Computed values

formula  space group  method  N(E_F) [per eV per atom]
Y3MgRhIr2Sn2  Amm2  DFT-r2SCAN  0.49
La6Pd2Au  #71  DFT-r2SCAN  0.93
Sc6RuCu  #139  DFT-r2SCAN  0.79
Dy2RuB6  #55  DFT-r2SCAN  0.084
YAl8  #139  DFT-r2SCAN  0.41
Mg3Cd  #194  DFT-r2SCAN  0.28
FeRh6Ga5  Cmmm  DFT-r2SCAN  0.31
BaCa2MgAu4  #166  DFT-r2SCAN  0.57
Mg2PdSi  #160  DFT-r2SCAN  0.26
Ca4IrSn  #15  DFT-r2SCAN  0.60
HfNiSi3  #65  DFT-r2SCAN  0.18
BaAg3Ge  #107  DFT-r2SCAN  0.38